* Heusler TiCo2Al (Fm-3m), +3.6% biaxial strain in the (001) plane: BLYP magnetic moment 0.3 μB per atom; vs measured: unstrained TiCo2Al (Fm-3m): saturation moment per atom = 0.177 μB (at 4.2 or 5 K)
* Co5In3 (Im-3m, cubic): HSE magnetic moment 1.2 μB per atom